Compound; Space group; System; Method; Remark; Result
Sr3Mg2Au4Ga2; #164; neutral V_Au center (4-fold site), 33-atom cell, from the pure elements; HSE06; doubtful: it includes the strain energy of another functional's geometry; E_form 1.46 eV
TiNbO4; #8; neutral V_Nb center (site 2 of 3), 36-atom cell; r²SCAN+rVV10; -; density of states N(E) averaged over approximately EF ± 0.4 eV 0.341 states/eV per atom
CsCuS; #63; Cl_S center, 1 in 12; LDA; doubtful: it includes the strain energy of another functional's geometry; ΔE_sub 1.22 eV
Ti4N5 (100); #87; 9.9 Å film; r2SCAN; -; E_vac − EF 3.30 eV
RbGaBr6; #1; S_Br center (site 3 of 6), 1 in 18; HSE06; -; "theoretical energy gap between occupied and unoccupied states 1.992 eV; net spin magnetic moment per cell 1 Bohr magnetons; largest local spin magnetic moment μ_spin 0.531 Bohr magnetons"
ordered GeS0.25Se0.25Te0.5; #160; neutral V_Se center, 32-atom cell, from the pure elements; PBEsol; -; E_form 1.82 eV
MgYPd4Sn2 (11-20); #166; 4.6 Å film; r2SCAN; -; surface energy σ 0.97 J/m^2
Ca4GeTe4Se; #79; -; PBEsol; -; theoretical energy band gap 1.56 eV
Mg2Zn4InGa3O12; Pm; -; LDA; -; formation energy -2.17 eV/atom
Cs3Rb2AuBi2; #166; -; r2SCAN; -; "length of lattice vector a 6.436 Å; lattice parameter c 30.38 Å; theoretical density 5.414 g cm⁻³; average distance from each atom to its closest neighbor 3.437 Å; shortest interatomic distance 2.756 Å"
TiNb7; #139; -; AM05; -; density of states N(E) averaged over approximately EF ± 0.2 eV 1.651 states/eV per atom
CoNiIn12; #139; -; MACE-MPA-0 (machine-learned potential); -; "highest Gamma-point phonon wavenumber of the calculated cell 167.5 cm⁻¹; energy relative to the composition-weighted average of NiIn6 and CoIn6 in their P4/mmm forms -1.020 meV atom⁻¹"
Cs2VCl4Br2 (101); #139; 11.9 Å film; HSE12s; -; net magnetization 0.11 μB per atom
ordered ZnS0.25Te0.75; #121; -; PBEsol; -; lowest zone-center optical phonon frequency (negative if imaginary) 59.36 cm⁻¹
Ba3SrNi2O8; Amm2; -; r2SCAN; -; "density of states N(E) averaged over approximately EF ± 0.4 eV 0.730 states/eV per atom; spin polarization near EF -16.24 %; largest local spin magnetic moment μ_spin 0.578 Bohr magnetons"
Ta5Mo3; #107; Zr_Ta center (site 1 of 4), 1 in 20; r2SCAN; -; ΔE_sub 0.68 eV
Au4AgCu2Sn5; P3m1; Pt substituting for Au (site 2 of 4), 1 in 12; PBEsol; -; ΔE_sub -0.74 eV
LaCoGa6; #123; Ge_Ga center (next to 2 Co and 3 Ga), 1 in 24; LDA; doubtful: it includes the strain energy of another functional's geometry; ΔE_sub 0.21 eV
CaRhGe3; #107; -; r2SCAN; -; density of states N(E) averaged over approximately EF ± 0.4 eV 0.355 states/eV per atom
TiGe (001); #63; 12.8 Å film; vdW-DF2; -; theoretical energy band gap 0.00 eV
SrAl2Ge2O8; #147; S_O center (2-fold site), 1 in 24; r2SCAN; -; "theoretical widest band gap in the vicinity of the Fermi level 3.162 eV; theoretical energy gap between occupied and unoccupied states 3.162 eV"
Zr2Ti2PdAu; #119; -; PET-OMat-S (machine-learned potential); -; "G_VRH 33.17 GPa; polycrystalline Young's modulus (Hill) 91.11 GPa; highest Gamma-point phonon wavenumber of the calculated cell 246.8 cm⁻¹; energy relative to the composition-weighted average of Zr4PdAu and Ti4PdAu in their P4/mmm forms 28.91 meV atom⁻¹; Poisson's ratio (Voigt–Reuss–Hill average) 0.373; isotropic aggregate VP 4.386 km s⁻¹"
MnAl; Pm-3m; (110) surface, 6.2 Å film; HSE12s; doubtful: it includes the strain energy of another functional's geometry; surface energy σ 0.87 J/m^2
Ag5Cu4; P31m; (10-10) surface, 12.4 Å film; r²SCAN+D3(BJ); -; surface energy σ 1.55 J/m^2
ZrAuCu4; #216; neutral V_Au center, 24-atom cell; r²SCAN+SOC; -; density of states N(E) averaged over approximately EF ± 0.4 eV 0.459 states/eV per atom
Y2TiPd9; #123; neutral Pd_Y center, 24-atom cell, from the pure elements; r²SCAN+D3(BJ)-ATM; -; E_form 3.57 eV
YInSe2; R-3m; neutral H interstitial, 28-atom cell, from the pure elements; HSE06; doubtful: it includes the strain energy of another functional's geometry; E_form 1.70 eV
ordered LaPd2Ga1.5Al0.5; #115; neutral V_Ga center (4-fold site), 30-atom cell; optB88-vdW; -; density of states N(E) averaged over approximately EF ± 0.4 eV 0.687 states/eV per atom
Mg2Pd4In3; #164; neutral V_In center (14-fold site), 36-atom cell, from the pure elements; PBEsol; -; E_form 0.62 eV
MgFe6Ge6 (10-11); #191; 3.8 Å film; PBEsol; -; net magnetization 0.66 μB per atom
LiBC (11-20); #194; 6.9 Å film; vdW-DF-cx; doubtful: it includes the strain energy of another functional's geometry; surface energy σ 3.05 J/m^2
SrCaNiZn (11-20); #160; 4.2 Å film; HSE06; doubtful: it includes the strain energy of another functional's geometry; surface energy σ 0.56 J/m^2